According to r2SCAN on r2SCAN+rVV10 geometries, a surface P atom (bonded to 3 In, and to F of the adsorbate; 0.4 Å below the adsorbate-free surface's top heavy atom) beside reacted F2 (split into F (on P) and F (on In)) on bare InP(110) (coverage 0.68 per nm²) (remark: other products may be lower) has a ground-state Bader charge of P of 0.20 e and a final-state Bader charge of P, including the core-hole charge of 0.14 e.
At the r²SCAN level, substitutional P on the Si site at the (111) extrinsic stacking fault in SiC (silicon carbide) (space group F$\bar{4}$3m) (charge state +1) shows a Bader charge of P at the site nearest the fault plane of 2.52 e, a d$_{NN}$(P), site closest to fault plane of 1.821 Å, a Q$_{Bader}$(P), far from the fault of 2.50 e and a nearest-neighbor distance of P far from the fault of 1.823 Å.